When Au<sub>8</sub>Pb<sub>3</sub>Ge in P-4m2, No. 115 is calculated with r²SCAN (remark: doubtful: the cell and its end members may not have kept one structure), the ΔE<sub>mix</sub> vs. Fd-3m Au<sub>2</sub>Pb and Fd-3m Au<sub>2</sub>Ge is -4.111 meV/atom.